Simulation summary

formula	space group	theory	net spin moment [Bohr magnetons per atom]
cubic KMn<sub>7</sub>Pt<sub>24</sub>	Pm-3m	DFT-r2SCAN	1.0